First-principles data

PBEsol + Boltzmann transport with a constant mean free path run on ordered PtCd0.5Zn0.5 (space group P4/mmm), r2SCAN structure (remark: not checked against measurements) finished: transverse orbital magnetoresistance Δρ/ρ at Bλ = 100 T nm (averaged over three axes) = 0.64 %, transverse orbital magnetoresistance Δρ/ρ at Bλ = 1000 T nm (averaged over three axes) = 22 %, orbital Δρ∥/ρ0 averaged over three axes at Bℓ = 100 T·nm = 0.15 %, orbital Δρ∥/ρ0 averaged over three axes at Bℓ = 1000 T·nm = 2.2 %
LAK + Boltzmann transport with a constant mean free path run on Y2Al (space group Pnma), r2SCAN structure, axes b < a < c (remark: not checked against measurements) finished: transverse orbital magnetoresistance Δρ/ρ at Bλ = 100 T nm (averaged over three axes) = 1.6 %, transverse orbital magnetoresistance Δρ/ρ at Bλ = 1000 T nm (averaged over three axes) = 42 %, orbital Δρ∥/ρ0 averaged over three axes at Bℓ = 100 T·nm = 0.60 %, orbital Δρ∥/ρ0 averaged over three axes at Bℓ = 1000 T·nm = 8.8 %
HSE06 + Boltzmann transport with a constant mean free path run on Hf3Si2 (space group P4/mbm), r2SCAN structure (remark: not checked against measurements) finished: transverse orbital magnetoresistance Δρ/ρ at Bλ = 100 T nm (averaged over three axes) = 0.91 %, transverse orbital magnetoresistance Δρ/ρ at Bλ = 1000 T nm (averaged over three axes) = 31 %, orbital Δρ∥/ρ0 averaged over three axes at Bℓ = 100 T·nm = 0.59 %, orbital Δρ∥/ρ0 averaged over three axes at Bℓ = 1000 T·nm = 11 %
PBEsol + Boltzmann transport with a constant mean free path run on CaNi2Si2 (space group I4/mmm), r2SCAN structure (remark: not checked against measurements) finished: transverse orbital magnetoresistance Δρ/ρ at Bλ = 100 T nm (averaged over three axes) = 1.2 %, transverse orbital magnetoresistance Δρ/ρ at Bλ = 1000 T nm (averaged over three axes) = 31 %, orbital Δρ∥/ρ0 averaged over three axes at Bℓ = 100 T·nm = 0.62 %, orbital Δρ∥/ρ0 averaged over three axes at Bℓ = 1000 T·nm = 16 %
PBEsol + Boltzmann transport with a constant mean free path run on thiospinel CuIr2S4, r2SCAN structure (remark: not checked against measurements) finished: transverse orbital magnetoresistance Δρ/ρ at Bλ = 100 T nm (averaged over three axes) = 1.2 %, transverse orbital magnetoresistance Δρ/ρ at Bλ = 1000 T nm (averaged over three axes) = 40 %, orbital Δρ∥/ρ0 averaged over three axes at Bℓ = 100 T·nm = 0.74 %, orbital Δρ∥/ρ0 averaged over three axes at Bℓ = 1000 T·nm = 19 %
r2SCAN + Boltzmann transport with a constant mean free path run on LaIr3Ge2 (space group P6/mmm), r2SCAN structure (remark: not checked against measurements) finished: transverse orbital magnetoresistance Δρ/ρ at Bλ = 100 T nm (averaged over three axes) = 2.0 %, transverse orbital magnetoresistance Δρ/ρ at Bλ = 1000 T nm (averaged over three axes) = 32 %, orbital Δρ∥/ρ0 averaged over three axes at Bℓ = 100 T·nm = 0.62 %, orbital Δρ∥/ρ0 averaged over three axes at Bℓ = 1000 T·nm = 11 %
PBEsol + Boltzmann transport with a constant mean free path run on NaAuGe (space group Imm2), r2SCAN structure, axes a < b < c (remark: not checked against measurements) finished: transverse orbital magnetoresistance Δρ/ρ at Bλ = 100 T nm (averaged over three axes) = 0.70 %, transverse orbital magnetoresistance Δρ/ρ at Bλ = 1000 T nm (averaged over three axes) = 28 %, orbital Δρ∥/ρ0 averaged over three axes at Bℓ = 100 T·nm = 0.41 %, orbital Δρ∥/ρ0 averaged over three axes at Bℓ = 1000 T·nm = 15 %
PBEsol + Boltzmann transport with a constant mean free path run on Sr3Al2Sn2 (space group Immm), r2SCAN structure, axes a < b < c (remark: not checked against measurements) finished: transverse orbital magnetoresistance Δρ/ρ at Bλ = 100 T nm (averaged over three axes) = 0.74 %, transverse orbital magnetoresistance Δρ/ρ at Bλ = 1000 T nm (averaged over three axes) = 32 %, orbital Δρ∥/ρ0 averaged over three axes at Bℓ = 100 T·nm = 0.26 %, orbital Δρ∥/ρ0 averaged over three axes at Bℓ = 1000 T·nm = 8.5 %
PBEsol + Boltzmann transport with a constant mean free path run on SrIrGe3 (space group I4mm), r2SCAN structure (remark: not checked against measurements) finished: transverse orbital magnetoresistance Δρ/ρ at Bλ = 100 T nm (averaged over three axes) = 0.79 %, transverse orbital magnetoresistance Δρ/ρ at Bλ = 1000 T nm (averaged over three axes) = 30 %, orbital Δρ∥/ρ0 averaged over three axes at Bℓ = 100 T·nm = 0.32 %, orbital Δρ∥/ρ0 averaged over three axes at Bℓ = 1000 T·nm = 11 %
PBEsol + Boltzmann transport with a constant mean free path run on Li2AuSn (space group F-43m), r2SCAN structure (remark: not checked against measurements) finished: transverse orbital magnetoresistance Δρ/ρ at Bλ = 100 T nm (averaged over three axes) = 0.70 %, transverse orbital magnetoresistance Δρ/ρ at Bλ = 1000 T nm (averaged over three axes) = 22 %, orbital Δρ∥/ρ0 averaged over three axes at Bℓ = 100 T·nm = 0.74 %, orbital Δρ∥/ρ0 averaged over three axes at Bℓ = 1000 T·nm = 18 %
r2SCAN with spin–orbit coupling + Boltzmann transport with a constant mean free path run on B33 HfPt, r2SCAN structure, axes a < c < b (remark: not checked against measurements; the lattice has imaginary phonons at 295 K in one or more functionals) finished: transverse orbital magnetoresistance Δρ/ρ at Bλ = 100 T nm (averaged over three axes) = 1.2 %, transverse orbital magnetoresistance Δρ/ρ at Bλ = 1000 T nm (averaged over three axes) = 38 %, orbital Δρ∥/ρ0 averaged over three axes at Bℓ = 100 T·nm = 0.50 %, orbital Δρ∥/ρ0 averaged over three axes at Bℓ = 1000 T·nm = 14 %
HSE06 + Boltzmann transport with a constant mean free path run on Y3Ge5 (space group Fdd2), r2SCAN structure, axes a < c < b (remark: not checked against measurements) finished: transverse orbital magnetoresistance Δρ/ρ at Bλ = 100 T nm (averaged over three axes) = 3.1 %, transverse orbital magnetoresistance Δρ/ρ at Bλ = 1000 T nm (averaged over three axes) = 66 %, orbital Δρ∥/ρ0 averaged over three axes at Bℓ = 100 T·nm = 1.1 %, orbital Δρ∥/ρ0 averaged over three axes at Bℓ = 1000 T·nm = 16 %
PBEsol + Boltzmann transport with a constant mean free path run on BaAl2 (space group Fd-3m), r2SCAN structure (remark: not checked against measurements) finished: transverse orbital magnetoresistance Δρ/ρ at Bλ = 100 T nm (averaged over three axes) = 1.4 %, transverse orbital magnetoresistance Δρ/ρ at Bλ = 1000 T nm (averaged over three axes) = 44 %, orbital Δρ∥/ρ0 averaged over three axes at Bℓ = 100 T·nm = 0.57 %, orbital Δρ∥/ρ0 averaged over three axes at Bℓ = 1000 T·nm = 9.2 %
HSE06 + Boltzmann transport with a constant mean free path run on CsCl-type RuSi (space group Pm-3m), r2SCAN structure (remark: not checked against measurements) finished: transverse orbital magnetoresistance Δρ/ρ at Bλ = 100 T nm (averaged over three axes) = 1.8 %, transverse orbital magnetoresistance Δρ/ρ at Bλ = 1000 T nm (averaged over three axes) = 46 %, orbital Δρ∥/ρ0 averaged over three axes at Bℓ = 100 T·nm = 1.3 %, orbital Δρ∥/ρ0 averaged over three axes at Bℓ = 1000 T·nm = 20 %
r2SCAN + Boltzmann transport with a constant mean free path run on TlMo6S8 (space group R-3), r2SCAN structure (remark: not checked against measurements) finished: transverse orbital magnetoresistance Δρ/ρ at Bλ = 100 T nm (averaged over three axes) = 2.5 %, transverse orbital magnetoresistance Δρ/ρ at Bλ = 1000 T nm (averaged over three axes) = 54 %, orbital Δρ∥/ρ0 averaged over three axes at Bℓ = 100 T·nm = 1.6 %, orbital Δρ∥/ρ0 averaged over three axes at Bℓ = 1000 T·nm = 33 %
HSE06 + Boltzmann transport with a constant mean free path run on ZrPdSi (space group Pnma), r2SCAN structure, axes b < a < c (remark: not checked against measurements; its Fermi surface is small, so slight doping could change this greatly) finished: transverse orbital magnetoresistance Δρ/ρ at Bλ = 100 T nm (averaged over three axes) = 5.4 %, transverse orbital magnetoresistance Δρ/ρ at Bλ = 1000 T nm (averaged over three axes) = 170 %, orbital Δρ∥/ρ0 averaged over three axes at Bℓ = 100 T·nm = 1.0 %, orbital Δρ∥/ρ0 averaged over three axes at Bℓ = 1000 T·nm = 14 %